DFT results

Within ωB97M(2)//PBE0-D3(BJ), the gas-phase reaction SiCl3CH2CHCH2 → CH2CHCH2Cl + SiCl2 (remark: the same calculation in ωB97M-V missed its lab check on main-group barriers) is found to have an activation enthalpy at 298 K (one step) of 339.5 kJ/mol.
Within LAK ΔSCF on r²SCAN geometries, the nearest metal to an H on metal at an O vacancy holding one H (charge -1; with two electrons trapped on metals) in amorphous In-Ga-Zn oxide (In:Ga:Zn = 3:2:1) (remark: not checked against measurements; a learned potential made the glass; without the cell's charged background, about 0.2 eV higher per unit of positive charge; most sites may ionize in a larger cell; some sites include a lasting rearrangement of the glass; most sites are probably less stable than at charge +1) is found to have an In 3d ⟨ΔEb⟩ over 4 In sites (zero at the mean In binding energy of the film without defects) of 0.00 eV, a lower end of the range of In 3d binding-energy shifts ΔEb at 4 In sites (zero at the In mean of the film without defects) of -0.26 eV and an In 3d core-level shift (CLS) from the mean In 3d BE of the defect-free film, maximum across the 4 sites that are In of 0.55 eV.
grain boundary diffusion of Cu along the Σ5 (210)[001] symmetric tilt grain boundary in fcc Al was studied in r2SCAN (remark: this method missed its lab check), where its Q ∥ [001] (incl. any defect formation) equals 0.88 eV, its Q ∥ [1-20] (incl. any defect formation) equals 1.19 eV, its activation energy in the easiest direction minus the bulk value equals -0.50 eV and its Qgb − Qv + E_seg (minimum over directions, E_seg < 0 for segregation) equals -1.07 eV.
An O atom (bonded to 1 H at 0.99 Å, 1 Si at 1.67 Å and 1 Ti at 2.19 Å; bonded to the added H; 2.1 Å into the amorphous SiO2 from the electrode's outer plane) at interstitial H (2.3 Å into the amorphous SiO2 from the electrode's outer plane) in a stack of junction of amorphous HfO2 and amorphous SiO2 between TiN(001) slabs with its oxygen content raised by 1.7 atoms per square nanometer was studied in LAK ΔSCF on r²SCAN geometries (remark: atoms' shifts narrowly missed their lab check; one small model of the interface; the shift's zero is unsure by a few tenths of an eV; includes this model's interface dipole), where its O 1s binding energy shift with respect to the average in defect-free amorphous HfO2 at 3–5.5 Å from the metal equals 2.01 eV.
solid Sn(C14H22N2) (molecular crystal, space group Cmcm, 2 formula units per primitive cell) was studied in rev-vdW-DF2 (remark: this method missed its lab check on differences between like compounds; probably too high, as the crystal has no thermal expansion or disorder), where its ΔS_subl (T = 298 K, P = 1 bar) equals 202 J/(mol K).
An O atom (bonded to 1 In and 3 Ga at 1.90 to 2.26 Å) in amorphous In-Ga mixed oxide with a molar In-to-Ga ratio of 1:1 (quenched structure 1, no defects) was studied in LAK on r²SCAN geometries (remark: such values missed their lab check; a learned potential made the glass), where its oxygen-17 quadrupolar coupling C_Q equals -3.43 MHz.
F bound to the Si vacancy in hexagonal Pd2Si in P-62m, no. 189 (the lowest of the inequivalent Si sites, F next to 1 Si, host Si displaced off the lattice sites) was studied in r2SCAN, where its d_min(F-Si) equals 1.74 Å and its F–vacancy distance (vacancy on the nearest ideal Si site) equals 0.72 Å.
missing oxygen atom in amorphous Ga-Zn oxide with an Ga-to-Zn atomic ratio of 1:2 (9-site average, 1 Ga + 3 Zn around O) was studied in HSE06 (remark: a learned potential made the glass; not checked against measurements; the RPA puts such levels lower in energy), where its transition level (+2/0) below Ec equals 0.35 eV, its EC − ε(+2/0) after any downhill hop in each charge state equals 0.26 eV and its +2/0 thermodynamic charge-state transition level below the conduction band minimum, one site for both charges equals 0.38 eV.
Within r²SCAN with semicore states, a Ga atom (bonded to 5 O at 1.84 to 2.18 Å) in amorphous Ga-Zn mixed oxide with a molar Ga-to-Zn ratio of 5:1 (quenched structure 2, no defects) (remark: such values missed their lab check; a learned potential made the glass; the sign means little, as η is near 1) is found to have a ⁷¹Ga quadrupole coupling constant (C_Q) of 16.4 MHz.
the aqueous conversion of [Cu(C3H4N2)(H2O)3]⁺ (roughly seesaw, singlet, ligand bound by 1 ring N, protonated at ring N) to [Cu(C3H4N2)(H2O)2]⁺ (T-shaped, singlet, ligand bound by 1 ring N, protonated at ring N) (balanced by liquid water; ligand, in any protonation state: pyrazole) was studied in LC-ωPBE-D3(BJ)/SMD//B3LYP-D4 with no outer waters (remark: not checked against measurements), where its standard free energy change ΔG° at 25 °C equals -12.0 kJ/mol.
w-Zn0.917Ca0.083O with a 180° domain wall on (11-20) (armchair 180° wall, one random site decoration, 240 sites) was studied in r²SCAN on r²SCAN+rVV10 geometries (remark: not checked against measurements), where its wall energy equals 170 mJ/m² and its mean DW migration barrier, planar wall, per step equals 113 mJ/m².
the gas-phase ion-pair formation e⁻ + CH2FCH=CH2 → allyl⁺ + F⁻ + e⁻ (parent molecule: 3-fluoropropene, allyl: allyl radical) was studied in r²SCAN-D4//ωB97X-D3(BJ) (remark: not checked against measurements), where its thermodynamic energy threshold E_thr at 0 K equals 8.93 eV.
Within PBEsol, rutile TiO2 with 1 In for Ti and 1 Ta for Ti in 8 formula units (lowest arrangement found, stress-free, space group P1, the ideal rutile cell's axes a ≤ b) (remark: not checked against measurements; functionals give different space groups; undoped rutile TiO2 comes out much too soft; includes local shifts around the defects) is found to have a site-averaged Ti polar displacement δa of 0.002 Å, a site-averaged Ti polar displacement δb of 0.049 Å and a c component of the average Ti polar displacement of 0.015 Å.
Within PBEsol, polar o-Hf0.5Zr0.5O2 with 6.25% of the cations replaced by Ba and 3.12% of the O sites left vacant as compensation ((111) epitaxial film, +2% biaxial strain, alloy modeled by one Hf15Zr15Ba2O62 SQS) (remark: not checked against measurements; the polar phase is strongly distorted) is found to have a direction-averaged clamped-strain static permittivity of 32.8, an out-of-plane static relative permittivity of the film, strain-clamped of 29.9, a mean electronic dielectric constant of 5.23, a long-axis (a) static dielectric constant, strain-clamped of 25.0, a low-frequency dielectric constant along [010], clamped cell of 30.3 and a polar-axis (c) static dielectric constant, strain-clamped of 43.0.
Within transition-state theory on optB88-vdW//r²SCAN+rVV10, the reaction Ta(NMe2)5 → Ta(NMe2)4* + NMe2* (Ta(NMe2)5 = pentakis(dimethylamido)tantalum) at a full inhibitor layer of acetic acid (bound by AcOH → C2H3O2* + ½ H2; 7.6 per nm²), less one molecule per cell, on Ru(0001) (clean surface) (surface cell area 1.57 nm², p = 10 Pa) (remark: not checked against measurements; a surface atom is drawn up, over an unknown barrier; from a constrained structure, not a true saddle; the final products' energy is unknown; with estimated vibrations) is found to have a log10 of the net rate per site in s⁻¹ at 150 °C, ignoring competing reactions of -77.3, a log10 of the net rate per site in s⁻¹ at 250 °C, ignoring competing reactions of -63.8 and a log10 of the net rate per site in s⁻¹ at 350 °C, ignoring competing reactions of -54.6.
Within PBEsol ΔSCF on r²SCAN+rVV10 geometries, a Si atom (in SiH; bonded to H, and to 4 Mo of the surface) of reacted SiH2 (split into SiH (on Mo) and H (on Mo)) on bare Mo(110) slab (surface coverage 0.89 nm⁻²) (remark: its lab check passed, but had no case like this; other products may be lower) is found to have a Si 2p3/2 core-level binding energy relative to EF (calibrated against one experimental peak) of 98.86 eV.